DFT-r2SCAN predicts that LaFeNi4 (P-6m2) has a resistivity times mean free path along worst axis of 16.3 ×10⁻¹⁶ Ω m² and a spin polarisation of current of 27 %.

DFT-r2SCAN gives Mg5Pt2 (Ibam) a resistivity times mean free path along worst axis of 14.7 ×10⁻¹⁶ Ω m².

DFT-r2SCAN gives BaPtZn2Ge (I4mm) a resistivity times mean free path along worst axis of 18.7 ×10⁻¹⁶ Ω m².

DFT-r2SCAN predicts that La3Zn4In4 (Immm) has a resistivity times mean free path along worst axis of 31.4 ×10⁻¹⁶ Ω m² and a spin polarisation of current of 2 %.

DFT-r2SCAN gives Au3Ga2 (Pnma) a resistivity times mean free path along worst axis of 19.7 ×10⁻¹⁶ Ω m².

DFT-r2SCAN gives La2IrZn3 (Cm) a resistivity times mean free path along worst axis of 25.9 ×10⁻¹⁶ Ω m².

DFT-r2SCAN gives La4Ni3Rh (Pmm2) a resistivity times mean free path along worst axis of 29.3 ×10⁻¹⁶ Ω m².

DFT-r2SCAN gives Tl3MnCr2S6 (C2/m) a resistivity times mean free path along worst axis of 70.9 ×10⁻¹⁶ Ω m² and a spin polarisation of current of 98 %.

DFT-r2SCAN gives BaAgAl2 (Cmcm) a resistivity times mean free path along worst axis of 25.9 ×10⁻¹⁶ Ω m².

r2SCAN+rVV10 predicts that ZrSnSe3S (Pmn21) has a resistivity times mean free path along worst axis of 875 ×10⁻¹⁶ Ω m².

r2SCAN+rVV10 predicts that NbNi2Se3 (P21/m) has a resistivity times mean free path along worst axis of 107 ×10⁻¹⁶ Ω m².

DFT-r2SCAN gives Sr4Pd3Pt (Pmm2) a resistivity times mean free path along worst axis of 124 ×10⁻¹⁶ Ω m².

DFT-r2SCAN predicts that Ho2FeGa8 (P4/mmm) has a resistivity times mean free path along worst axis of 23.2 ×10⁻¹⁶ Ω m².

DFT-r2SCAN predicts that LaCo2SbN (Cmcm) has a resistivity times mean free path along worst axis of 28.7 ×10⁻¹⁶ Ω m².

DFT-r2SCAN gives Ba8SrCa2 (C2/m) a resistivity times mean free path along worst axis of 124 ×10⁻¹⁶ Ω m² and a spin polarisation of current of 12 %.

DFT-r2SCAN gives SrNiSi2 (R-3m) a resistivity times mean free path along worst axis of 28.8 ×10⁻¹⁶ Ω m².